Compound & Case & Theory & Remark & Result \\
\hline
sapphire (Al$_{2}$O$_{3}$) & Os-on-Al substitution, charge -1, atom: Al with 6 O at 1.79 to 2.01 Å, 3.3 Å from the defect & PBEsol ΔSCF on r2SCAN geometries & such values missed their lab check, which had only other elements & E$_{B}$(Al 2p) − E$_{B}$(Al 2p, perfect crystal) -0.54 eV \\
wurtzite AlN & pair made of a native N interstitial and a native N interstitial, charge +2, atom: Al with 5 N at 1.79 to 2.32 Å and 2 Al at 2.60 to 2.61 Å, 1.8 Å from the defect & r2SCAN ΔSCF & such values missed their lab check, which had only other elements & E$_{B}$(Al 2p) − E$_{B}$(Al 2p, perfect crystal) 1.35 eV; initial-state contribution to the Al 2p core-level shift relative to the perfect crystal 1.42 eV; screening contribution to the Al 2p binding-energy shift with respect to the pristine crystal -0.07 eV \\
a-Al$_{2}$O$_{3}$-coated a-SiO$_{2}$ & Al atom (bonded to 3 O at 1.79 to 1.88 Å and 1 Al at 2.60 Å; 1.5 Å from the defect's centre; 4.3 Å into the amorphous Al2O3 from the interface) at an O vacancy (charge -2; 4.4 Å into the amorphous Al2O3 from the interface) in a stack & HSE06 ΔSCF & atoms' shifts narrowly missed their lab check; one small model of the interface; includes a wider rearrangement of the stack; the frozen core made Al's shifts 12% off in test molecules & Al 2p chemical shift from the average binding energy in the bulk-like region of the amorphous Al$_{2}$O$_{3}$ in the absence of the defect -2.04 eV \\